Simulation summary

Al4As3PO16 [I-4, tetragonal]
functional: DFT (PBEsol)
AlAsO4–AlPO4 mixing energy (I-4 endmembers as reference): 1.869 meV/atom